## Sn4C3Ge [Amm2]
PET-MAD-S 1.6 (machine-learned potential) results
shear modulus (VRH average): 45.64 GPa
VRH Young's modulus: 117.9 GPa

## YbSi [Cmcm], +1.6% uniaxial strain along [100]
r2SCAN results
remark: without LO-TO splitting
top zone-centre optical mode: 394 cm-1